| Formula | Symmetry | System | Theory | DOS within ~0.4 eV of EF [states/eV per atom] |
|---|---|---|---|---|
| Nb-Ru-Cu compound NbRu2Cu | P4/mmm, #123 | Ru_{Cu}⁰ defect, 32-atom supercell | PBEsol | 0.876 |